First-principles data

Mo substituting for Ni at the Σ3 (112)[1-10] symmetric tilt grain boundary in CsCl-type NiAl, one solute atom per 0.80 nm² / r²SCAN (remark: not checked against measurements) / ΔE_seg,surf vs substitutional site in bulk NiAl, as-cleaved solute position, negative if bound 0.15 eV